Calculated properties

low-density non-crystalline InGaZnO₄ (mass density 4.75 g/cm³), O atom (bonded to 2 In and 1 Ga at 1.81 to 2.15 Å), defect-free, quenched sample 7 by HSE06 on r²SCAN geometries (remark: such values missed their lab check; a learned potential made the glass) => C_Q (e²qQ/h) of ¹⁷O -4.27 MHz